DFT results

Compound & Space group & Case & Theory & Remark & Result \\
\hline
BaPtIn$_3$ & #129 & - & DFT-PBEsol & - & density of states within about 0.4 eV of the Fermi energy 0.505 states/eV per atom \\
Sn$_5$Ge$_9$Si$_2$ & #8 & - & r2SCAN+D3(BJ) & - & density of states within about 0.4 eV of the Fermi energy 0.075 states/eV per atom \\
ZrMn$_6$AlSn$_5$ & #187 & $\mathrm{Al_{Sn}}^{0}$ (site 3 of 4), 39-atom supercell & SOGGA & - & density of states within about 0.4 eV of the Fermi energy 0.656 states/eV per atom; spin polarization ratio near the Fermi energy 5.24 %; largest on-site spin moment 2.215 μ_B \\
ScV$_2$B$_6$ & #191 & $\mathrm{Va_{V}}^{0}$, 27-atom supercell & HSEsol & - & density of states within about 0.4 eV of the Fermi energy 0.174 states/eV per atom \\
L21 ScNi$_2$Al & - & $\mathrm{Zn_{Ni}}$, 1 out of 16 & HSE12 & - & density of states within about 0.4 eV of the Fermi energy 0.374 states/eV per atom \\
Ti2Ge & I4/mmm & Pb substituting for Ge, 1 in 10 & rVV10 & - & density of states within about 0.4 eV of the Fermi energy 0.986 states/eV per atom \\
W$_5$Mo$_3$ & #25 & $\mathrm{W_{Mo}}^{0}$ (next to 4 Mo and 4 W), 32-atom supercell & DFT-PBEsol & - & density of states within about 0.4 eV of the Fermi energy 0.534 states/eV per atom \\
Sc$_5$PSe$_4$ & #87 & - & DFT-HSE06 & - & density of states within about 0.4 eV of the Fermi energy 0.323 states/eV per atom \\
TiIrSi & P-6m2 & - & DFT (LDA) & - & density of states within about 0.4 eV of the Fermi energy 0.659 states/eV per atom \\
TbRuGa$_3$ & #221 & - & DFT-r2SCAN & doubtful: the cells may be in different spin or electronic states, so their differences needn't come from the stated change & density of states within about 0.4 eV of the Fermi energy 0.848 states/eV per atom; spin polarization ratio near the Fermi energy -57.90 % \\
La$_2$Au$_3$Cu & #25 & $\mathrm{Cd_{Au}}$ (next to 3 Au), 1 out of 12 & r2SCAN+rVV10 & - & density of states within about 0.4 eV of the Fermi energy 0.668 states/eV per atom \\
Mg$_2$Cu & #70 & $\mathrm{Cu_{Mg}}^{0}$ (site 2 of 2), 36-atom supercell & mBEEF & - & density of states within about 0.4 eV of the Fermi energy 0.317 states/eV per atom \\
fluorite-type plutonium dihydride & - & $\mathrm{Va_{Pu}}^{0}$, 24-atom supercell & MVS & not the ground state & density of states within about 0.4 eV of the Fermi energy 0.275 states/eV per atom; spin polarization ratio near the Fermi energy 28.68 %; net spin magnetic moment per cell 37.99 μ_B; largest on-site spin moment 5.242 μ_B \\
A15 niobium-tin & #223 & $\mathrm{As_{Nb}}$, 1 out of 24 & BLYP & - & density of states within about 0.4 eV of the Fermi energy 0.975 states/eV per atom \\
WHfTe$_3$S & #8 & - & DFT (LDA) & - & density of states within about 0.4 eV of the Fermi energy 0.602 states/eV per atom \\
CaLa$_2$Ag$_6$ & #191 & $\mathrm{Va_{Ag}}^{0}$, 27-atom supercell & r2SCAN+SOC & - & density of states within about 0.4 eV of the Fermi energy 0.671 states/eV per atom \\
Sc$_2$TeSe & #194 & - & DFT-PBEsol & - & density of states within about 0.4 eV of the Fermi energy 0.440 states/eV per atom; arithmetic mean of the Voigt and Reuss shear moduli 44.53 GPa; modulus of elasticity (Hill average) 113.2 GPa; C$_{11}$ 119.8 GPa; C$_{12}$ 57.39 GPa; C$_{13}$ 63.62 GPa \\
Y$_2$BiO$_2$ & #139 & $\mathrm{Pd_{Bi}}$, 1 out of 5 & r2SCAN+SOC & - & density of states within about 0.4 eV of the Fermi energy 0.139 states/eV per atom \\
Fe$_2$CoSn & #216 & - & DFT-PBEsol & - & density of states within about 0.4 eV of the Fermi energy 0.736 states/eV per atom; spin polarization ratio near the Fermi energy -23.24 %; largest on-site spin moment 2.727 μ_B \\
Pt4Ni3Al2 & C2/m & Au substituting for Pt (next to 4 Al, 4 Ni and 4 Pt), 1 in 16 & DFT-PBEsol & - & density of states within about 0.4 eV of the Fermi energy 0.987 states/eV per atom \\
TaRu$_5$Al$_4$ & #123 & $\mathrm{Ir_{Ru}}$ (next to 4 Al, 6 Ru and 4 Ta), 1 out of 20 & r2SCAN+rVV10 & - & density of states within about 0.4 eV of the Fermi energy 0.493 states/eV per atom \\
Li3BaTa4O12 & Im-3 & neutral Ta-on-Li antisite, 40-atom cell & TM & - & density of states within about 0.4 eV of the Fermi energy 0.314 states/eV per atom \\
NbMo3C2N2 & P-6m2 & neutral Mo vacancy (next to 6 C), 32-atom cell & DFT-r2SCAN & - & density of states within about 0.4 eV of the Fermi energy 0.342 states/eV per atom \\
WC-type zirconium monotelluride & - & - & HISS & - & density of states within about 0.4 eV of the Fermi energy 0.141 states/eV per atom \\